{"formula": "FeB-type HfSi", "sg": "Pnma", "case": "(100) surface, 10.2 Å film", "xc": "rVV10", "remark": "doubtful: it includes the strain energy of another functional's geometry", "specific surface energy [J/m2]": 2.61}